Simulation summary

Within r2SCAN+rVV10, tetragonal Tl2HgSiSe4 in I-42m is found to have a net moment of 0.0 μB per atom.